Calculated properties

Formula	Symmetry	Functional	Result
K3Na3N2O8	Pbcn, No. 60	r²SCAN	mean Bader charge (K) 0.85 e; mean Bader charge (Na) 0.88 e; mean Bader charge (N) 0.83 e; mean Bader charge (O) -0.86 e
Ru2ZnGa2	P4/mbm, No. 127	r²SCAN	mean Bader charge (Ru) -0.58 e; mean Bader charge (Zn) 0.32 e; mean Bader charge (Ga) 0.42 e